Computed values

* bare (110)-oriented tungsten surface, C atom (in CF; bonded to F, and to 4 W of the surface) of reacted CF2 (split into CF (on W) and F (on W)), adsorbed at a surface density of 0.88 × 10¹⁴ per cm²: r2SCAN+rVV10 (remark: other products may be lower) bond length C-F 1.36 Å, shortest bond length C-W (to the surface) 2.09 Å, longest bond length C-W (to the surface) 2.51 Å, height above the adsorbate-free surface's top heavy atom 1.3 Å